| crystal | space group | system | theory | remark | result |
|---|---|---|---|---|---|
| aminated monoclinic HfO2(001), with 3.8 bridging NH2 and 3.8 bridging OH per nm² | - | O atom (bonded to C, and to Hf of the surface; accepting an H bond from O) of intact adsorbed hexafluoroacetylacetone (enol), coverage 0.95 per nm² | r²SCAN on r²SCAN+rVV10 geometries | the surface is metastable, as it has a lower form; at best metastable, as a reacted form is lower; a bond of the surface opens | Bader charge of O (ground state) -1.21 e; Bader charge of O (with the core hole, counting its charge) -0.72 e; adsorbate's gain of Bader electrons with the core hole (which overstates the charge transfer) 0.28 |
| hydroxylated (0001) surface of hexagonal La2O3 with 10.0 OH groups per nm² | - | surface O atom (bonded to H and 2 La, and to Ti of the adsorbate; level with the adsorbate-free surface's top heavy atom; one of 2 alike) beside the adsorbed product of the step O-H* + TiCl4 → O-TiCl3* + HCl, adsorption density 0.83 nm⁻² | r²SCAN on r²SCAN+rVV10 geometries | one of several forms of this termination; the surface is metastable, as it has a lower form; the product may have lower forms; a little less sure, as it converged slowly | Bader charge of O (with the core hole, counting its charge) -0.83 e |
| hydroxylated (-111) surface of monoclinic ZrO2 with 4.5 bridging OH groups per nm² | - | surface O atom (bonded to Zr, and to Hf of the adsorbate; accepting an H bond from O; 0.4 Å above the adsorbate-free surface's top heavy atom) beside the adsorbed product of the step O-Hf(NMe2)3* + H2O → O-Hf(NMe2)2(OH)* + HNMe2 (earlier: Hf(NMe2)4 binds at O-H and loses NMe2 as HNMe2), adsorption density 0.75 nm⁻² | r²SCAN on r²SCAN+rVV10 geometries | the product may have lower forms | Bader charge of O (ground state) -1.24 e; Bader charge of O (with the core hole, counting its charge) -0.75 e |
| α-Al2O3 | R-3c | Y on Al's site next to a vacancy of Al, charge -3, atom: O with 2 Al at 1.71 to 1.79 Å and 1 Y at 1.98 Å, 2.0 Å from the defect | DFT-r2SCAN | - | Bader charge of O (ground state) -1.54 e; change in the Bader charge of O (from the perfect crystal) 0.13 e |
| hydroxylated β-Ga2O3(010), with 5.8 terminal OH and 5.8 bridging OH per nm² | - | surface O atom (bonded to 2 Ga; accepting an H bond from N, accepting an H bond from O; 1.7 Å below the adsorbate-free surface's top heavy atom) beside reacted HfCp(NMe2)3 (turned into C11H25HfN3 (with H2 from the slab, on O)), coverage 0.73 per nm² | r²SCAN on r²SCAN+rVV10 geometries | other products may be lower | Bader charge of O (ground state) -1.27 e; Bader charge of O (with the core hole, counting its charge) -0.77 e |
| α-cristobalite SiO2(101) with 4.9 single silanols per nm² | - | surface O atom (bonded to Si, and to Sn of the adsorbate; 0.4 Å below the adsorbate-free surface's top heavy atom) beside the adsorbed product of the step O-H* + Sn(tBu)(NMe2)3 → O-Sn(tBu)(NMe2)2* + HNMe2, coverage 0.61 per nm² | r²SCAN on r²SCAN+rVV10 geometries | the product may have lower forms | Bader charge of O (ground state) -1.49 e; Bader charge of O (with the core hole, counting its charge) -0.85 e |
| HfSiO4 | I41/amd | P on Si's site next to Y on Hf's site, charge -2 | DFT-r2SCAN | - | Bader charge of O (one atom 3.0 Å from the defect's centre, the higher in value of 2 sorts there) -1.44 e; Bader charge of Si (one atom 3.1 Å from the defect's centre) 3.13 e; Bader charge of O (one atom 3.1 Å from the defect's centre) -1.51 e; Bader charge of O (one atom 3.6 Å from the defect's centre) -1.51 e; Bader charge of Hf (one atom 3.7 Å from the defect's centre) 2.72 e; Bader charge of O (one atom 3.9 Å from the defect's centre) -1.46 e |
| Ge(100)-p(2×2) (clean, buckled dimers) | - | O atom (bonded to C, and to Ge of the surface) of intact adsorbed CF3COOH, adsorption density 0.78 nm⁻² | r²SCAN on r²SCAN+rVV10 geometries | - | Bader charge of O (ground state) -1.17 e; Bader charge of O (with the core hole, counting its charge) -0.71 e; adsorbate's gain of Bader electrons with the core hole (which overstates the charge transfer) 0.46 |
| clean (0001) surface of cobalt | - | O atom (in CO; bonded to C) of the adsorbed product of the step Mo(CO)6 → Mo(CO)5* + CO*, adsorption density 1.19 nm⁻² | r²SCAN on r²SCAN+rVV10 geometries | the product may have lower forms | Bader charge of O (ground state) -1.08 e; Bader charge of O (with the core hole, counting its charge) -0.72 e; adsorbate's gain of Bader electrons with the core hole (which overstates the charge transfer) 0.97 |
| alpha-SnO | P4/nmm | K on Sn's site, charge -1, atom: O with 3 Sn at 2.13 to 2.15 Å and 1 K at 2.61 Å, 2.6 Å from the defect | DFT-r2SCAN | - | Bader charge of O (ground state) -1.31 e; change in the Bader charge of O (from the perfect crystal) 0.01 e |
| clean (110) surface of molybdenum | - | O atom (in C11H10Co2O5; bonded to C, and to 3 Mo of the surface) of the adsorbed product of the step CCTBA → CO* + C11H10Co2O5* (CCTBA dissociates at its Co-C bond), adsorption density 0.89 nm⁻² | r²SCAN on r²SCAN+rVV10 geometries | the product may have lower forms | Bader charge of O (ground state) -1.17 e; Bader charge of O (with the core hole, counting its charge) -0.78 e; adsorbate's gain of Bader electrons with the core hole (which overstates the charge transfer) 0.83 |
| ordered Hf0.5Zr0.5O2 | Pc, #7 | vacancy-Ta pair (V_O–Ta_Hf), ferroelectric orthorhombic phase with alternating (001) planes of Hf and Zr, q = -3, at the O site neighboring 2 Zr at 2.04–2.16 Å and 1 Hf at 2.13 Å | DFT-r2SCAN | - | Bader charge of O (one atom 2.2 Å from the defect's centre) -1.35 e; Bader charge of Zr (one atom 2.3 Å from the defect's centre) 2.04 e; Bader charge of O (mean over 3 atoms 2.4 Å from the defect's centre) -1.34 e; Bader charge of Zr (one atom 2.5 Å from the defect's centre) 2.21 e; Bader charge of O (one atom 2.5 Å from the defect's centre) -1.31 e; Bader charge of Hf (one atom 3.0 Å from the defect's centre) 2.49 e |
| AlN(0001) with OH (θ = 3/4) and H2O (θ = 1/4) coadsorbed on separate top-layer Al atoms | - | surface O atom (bonded to 2 H and Al; donating an H bond to Cl, donating an H bond to O; level with the adsorbate-free surface's top heavy atom) beside intact adsorbed ZrCl4, adsorption density 1.00 nm⁻² | r²SCAN on r²SCAN+rVV10 geometries | the slab has an unscreened polarization field; the surface is metastable, as it has a lower form; partly dissociated, with a bond stretched by over 18%; a bond of the surface opens | Bader charge of O (ground state) -1.45 e; Bader charge of O (with the core hole, counting its charge) -0.89 e |
| bixbyite In2O3 | Ia-3 | Ti on In's site next to Zn on In's site, charge 0, on the In site with 6 O at 2.18 Å and the In site with 6 O at 2.13 to 2.23 Å, atom: O with 1 Ti at 1.86 Å and 2 In at 2.15 to 2.26 Å, 1.9 Å from the defect | DFT-r2SCAN | - | Bader charge of O (ground state) -1.22 e; change in the Bader charge of O (from the perfect crystal) 0.07 e |